First-principles data

the Ir(100) surface reaction between an adsorbed hfac ligand and CH3OH* that produces H(hfac)* and CH3O* (Hhfac: hexafluoroacetylacetone (enol), hfac: hexafluoroacetylacetonate) was studied in r2SCAN+rVV10//rev-vdW-DF2 (remark: not checked against measurements), where its Δ_rE for separately adsorbed species equals -0.40 eV.